DFT results

- InSc2BN4 (space group I-4m2): MACE-MPA-0 (machine-learned potential) (remark: without LO-TO splitting) highest phonon wavenumber at q = 0 (without LO–TO splitting) 846 1/cm
- HfZr2SnS8 (space group C2/m): PBE mass density 4.229 g/cm³, mean nearest-neighbor separation 2.571 angstrom, lattice parameter along the a axis 12.77 angstrom, unit-cell parameter b 7.419 angstrom, c 7.422 angstrom, interaxial angle β in the conventional cell 124.7 deg
- WMoO4 (space group Cmmm), -0.75% uniaxial strain along [010]: PBE DOS at the Fermi level 0.307 states/eV per atom, ΔE vs. the undeformed cell 1.227 meV per atom, longitudinal stress in uniaxial tension (+) or compression (−) -4.554 GPa
- ordered Ge0.25Si0.75O2 (space group P3): PBEsol lattice parameter along the a axis 5.067 angstrom, c 8.756 angstrom, mass density 2.430 g/cm³, mean nearest-neighbor separation 1.626 angstrom
- hexagonal cesium cadmium bromide, uniaxially strained by +1% along [0001], zero transverse strain: PBEsol average electron effective mass 0.31 mₑ
- SnSi2O6 (space group C2), -1.2% biaxial strain in the (100) plane: PBEsol lattice parameter along the a axis 9.287 angstrom, unit-cell parameter b 4.812 angstrom, c 5.618 angstrom, mass density 3.583 g/cm³, mean nearest-neighbor separation 1.661 angstrom, minimum first-shell distance around O 1.622 angstrom
- Ga5BAsSb5 (space group Pmm2): LDA density of states N(E) averaged over approximately EF ± 0.4 eV 0.085 states/eV per atom
- RbPb2PBr2 (space group P-6m2), -1% biaxial strain in the (0001) plane: HSE06@PBE calculated minimum direct band gap 0.654 eV
- hcp copper, biaxial ε∥ = +1.2%, (11-20) plane: PBEsol ε⊥ (normal to the (11-20) plane) -1.062 %
- α-cesium chloride (space group Pm-3m), under biaxial strain of +1.5% in the (001) plane, other dimensions fixed: PET-OMat-S (machine-learned potential) ΔE vs. the undeformed cell 1.931 meV per atom, average of the two in-plane principal stresses (tension taken as positive) 0.535 GPa
- MnPd2Li (space group Fm-3m): PBEsol density of states N(E) averaged over approximately EF ± 0.2 eV 0.295 states/eV per atom, average Fermi velocity 6.371 10⁵ m/s, spin polarisation near the Fermi level -4.63 %, max. atomic spin moment ms 3.787 μ_B
- ordered MgZr0.5Hf0.5S3 (space group R3): PET-OMat-S (machine-learned potential) (remark: without LO-TO splitting) highest phonon wavenumber at q = 0 (without LO–TO splitting) 348 1/cm
- Cs5SeCl3 (space group P-62m): PBE+D3(BJ) (remark: doubtful: it includes the strain energy of another functional's geometry) formation energy from the elements -1.54 eV per atom
- ordered PbZr0.5Ti0.5O3 (space group P4/mmm): AM05 directional harmonic mean hole mass ⟨1/mh*⟩⁻¹ 0.444 mₑ
- ordered Sn0.125Ge0.875 (space group P-43m): PBE mass density 5.124 g/cm³, mean nearest-neighbor separation 2.533 angstrom, lattice parameter along the a axis 5.879 angstrom, ⟨d⟩ from the Ge site to its 4 NNs 2.535 angstrom
- WMoO6 (space group P4/mmm), at 5 GPa: PBEsol ΔV/V0 -2.041 %
- MgI2O6 (space group P21), strained +2.25% in shear between [010] and [001]: PBE ΔE vs. the undeformed cell 0.610 meV per atom, shearing stress (τ) 0.549 GPa
- GeAsSe, two-dimensional (2D) nanosheet, +1% equibiaxial in-plane strain: PBEsol ΔE vs. the undeformed cell 1.211 meV per atom, avg. in-plane σ2D (tension > 0) 0.544 N/m
- CdSnP2 (space group R3m): LAK density of states N(E) averaged over approximately EF ± 0.2 eV 0.045 states/eV per atom
- BiSb3Se3Te3, two-dimensional (2D) nanosheet: PBEsol (remark: doubtful) directional harmonic mean hole mass ⟨1/mh*⟩⁻¹ 0.309 mₑ
- alumotantite (aluminum tantalate): HSE06 calculated minimum direct band gap 4.956 eV
- Ge2Si3C3Sn2 (space group P3m1): rev-vdW-DF2 lattice parameter along the a axis 3.286 angstrom, c 17.83 angstrom, mass density 5.010 g/cm³, mean nearest-neighbor separation 2.085 angstrom
- SiGe2N4 (space group R3m): PBE formation energy from the elements -0.19 eV per atom
- wurtzite indium arsenide: r²SCAN mean nearest-neighbor separation 2.643 angstrom, lattice parameter along the a axis 4.310 angstrom, c 7.085 angstrom, ⟨d⟩ from the In site to its 4 NNs 2.645 angstrom [observed: a = 4.274 Å (wurtzite)]